Simulation summary

r2SCAN gives C14 TaCo2 (P63/mmc) (-1% biaxial strain in the (0001) plane) a (0001) out-of-plane strain of 0.750 %.
r2SCAN gives SrBiFeNbO$_6$ (R3) ((0001)-plane biaxial strain: -2.25%) a (0001) out-of-plane strain of 1.827 %.
PBEsol gives NaNCO (R3m) ((0001)-plane biaxial strain: -1.2%) a (0001) out-of-plane strain of 0.549 %.
PBEsol gives CsGdO$_2$ (P6$_3$/mmc) ((0001)-plane biaxial strain: +1.5%) a (0001) out-of-plane strain of -0.770 %.